DFT results

## MeCHO adsorbed on bare Mo(110), coverage 0.89 per nm², intact
rev-vdW-DF2 results
shortest bond length between an O atom of the adsorbate and an Mo atom of the surface: 2.08 angstrom